{"compound": "4H-SiC", "system": "Cl at the C position paired with P at the C position (ClC–PC), 4H polytype, charge -1, spin 1/2, on the hexagonal site of C and the quasi-cubic site of C, about C1 symmetry, nucleus: C with 4 Si at 1.83 to 1.89 Å, 1.83 Å from the atom with the most spin", "method": "PBEsol on HSE06 geometries", "remark": "probably depends on the cell's size", "A_iso(¹³C) [MHz]": 24.6, "b(¹³C) (where A∥ = a + 2b) [MHz]": 1.54, "N↑ − N↓ in the atom's Voronoi cell [electrons]": 0.025}
{"compound": "C", "space_group": "No. 227", "system": "Ge at a substitutional site paired with N at a substitutional site (GeC–NC), charge 0, spin 1/2, about Cs symmetry, nucleus: C with 4 C at 1.53 to 1.55 Å, 2.34 Å from the atom with the most spin, mean of 2 alike", "method": "DD-PBE0 on HSE06 geometries", "A_iso(¹³C) [MHz]": 40.2, "b(¹³C) (where A∥ = a + 2b) [MHz]": 3.32, "N↑ − N↓ in the atom's Voronoi cell [electrons]": 0.032}